bare Mo(110), reaction Ru(tmm)(CO)3 → C7H5O3Ru* + H* (by C-H scission; Ru(tmm)(CO)3 = tricarbonyl(trimethylenemethane)ruthenium) at a full inhibitor layer of acetic acid (bound by AcOH → C2H3O* + O* + ½ H2; 3.9 per nm²), less one molecule per cell,, 1.54 nm² cell | r2SCAN+rVV10 | Bader atomic charge of the Mo atom taking part in the reaction, at the transition state 0.56 e | Bader atomic charge of the C atom taking part in the reaction, at the transition state -0.50 e | Bader atomic charge of the H atom taking part in the reaction, at the transition state -0.12 e